First-principles data

| compound | space group | functional | result |
|---|---|---|---|
| cubic ruthenium iridium phosphide RuIrP | No. 216 | DFT (r2SCAN) | volume 14 Å³/atom |
| monoclinic Ba-Au-Bi compound Ba<sub>3</sub>Au<sub>2</sub>Bi<sub>2</sub> | No. 12 | r2SCAN+rVV10 | mean interband ε2 from 800 to 2500 nm 9.7 |
| orthorhombic Ge<sub>2</sub>BF<sub>7</sub> | No. 62 | r2SCAN+rVV10 | electrons per atom (filled shells, F 2p) 5.5; band centre from the valence band top (filled shells, F 2p) -3.83 eV |
| ZrIr2Zn | P4/mmm | DFT (r2SCAN) | interband ε2 (3 eV) 29; interband ε2 (5 eV) 13 |
| HgH2F5 | P1 | r2SCAN+rVV10 | mean electron mass 38.00 m_e |
| cubic Ti-Co-Ir-In compound TiCoIrIn | No. 216 | DFT (r2SCAN) | plasma frequency 3.14 eV; rms Fermi velocity 4.08 ×10⁵ m/s; resistivity times mean free path 21.3 ×10⁻¹⁶ Ω m² |
| monoclinic Ag-Au-Al compound AgAu<sub>3</sub>Al<sub>2</sub> | No. 12 | DFT (r2SCAN) | states at the Fermi level per eV per atom of its element (Ag 4d) 0.069; states at the Fermi level per eV per atom of its element (Au 5d) 0.064; states at the Fermi level per eV per atom of its element (Al 3p) 0.31 |
| monoclinic Co-Ru-Ir compound CoRuIr<sub>3</sub> | No. 12 | DFT (r2SCAN) | elastic constant (C44) 163 GPa; elastic constant (C55) 167 GPa; elastic constant (C66) 141 GPa; elastic constant (C15) 43.5 GPa; elastic constant (C25) 1.4 GPa; elastic constant (C35) -22.1 GPa |
| orthorhombic Ti-Ta-Zn compound TiTaZn | No. 67 | DFT (r2SCAN) | colour CIELAB (L*) 77; colour CIELAB (a*) 0.00; colour CIELAB (b*) 1; colour CIELAB (C*) 1 |
| PuNi3 | R-3m | DFT (r2SCAN) | states at Fermi level with spin-orbit coupling 1.12 per eV per atom |
| monoclinic potassium thallium actinium oxide K<sub>2</sub>TlAcO<sub>4</sub> | No. 10 | DFT (r2SCAN) | electrons per atom (filled shells, Ac 6d) 1.1; band centre from the valence band top (filled shells, Ac 6d) -2.09 eV; electrons per atom (filled shells, Ac 5f) 0.5; band centre from the valence band top (filled shells, Ac 5f) -1.56 eV; electrons per atom (filled shells, O 2p) 4.9; band centre from the valence band top (filled shells, O 2p) -1.25 eV |
| Na2YPuS4 | P2/m | hybrid DFT (HSE06) | calculated least direct gap 2.05 eV |
| BaSr2PtO6 | P21/c | DFT (r2SCAN) | field gradient Vzz (Ba) -12.7 ×10²¹ V/m²; field gradient's asymmetry (Ba) 0.40; quadrupole coupling size (Ba) 72.6 MHz; highest NQR line (Ba) 37.2 MHz; field gradient Vzz (Sr) -6.00 ×10²¹ V/m²; field gradient's asymmetry (Sr) 0.98 |
| trigonal radium iron ruthenium oxide RaFeRuO<sub>6</sub> | No. 149 | r2SCAN+U | electrons per atom (filled shells, Fe 3d) 5.7; band centre from the valence band top (filled shells, Fe 3d) -5.94 eV; electrons per atom (filled shells, Ru 4d) 5.5; band centre from the valence band top (filled shells, Ru 4d) -4.49 eV; electrons per atom (filled shells, O 2p) 4.9; band centre from the valence band top (filled shells, O 2p) -3.47 eV |
| tetragonal silver magnesium aluminum telluride AgMg<sub>2</sub>AlTe<sub>4</sub> | No. 121 | r2SCAN+rVV10 | electron density of states mass 0.18 m_e; effective density of conduction states at 300 K 1.9e+18 per cm³; distance to the next conduction band 0.25 eV; hole mass 0.97 m_e; hole density of states mass 1.2 m_e; effective density of valence states at 300 K 3.4e+19 per cm³ |
| cubic potassium thallium manganese bromide K<sub>4</sub>TlMn<sub>3</sub>Br<sub>12</sub> | No. 229 | r2SCAN+U+rVV10 | energy above hull 85 meV/atom; density 3.90 g/cm³; formation energy with spin-orbit coupling -1.393 eV/atom |